Computed values

ZnCaF4 (I41/a, no. 88); r²SCAN; density: 3.97 g/cm3; energy relative to the most stable decomposition products: 13 meV atom⁻¹; cohesive energy of the solid: 4.58 eV atom⁻¹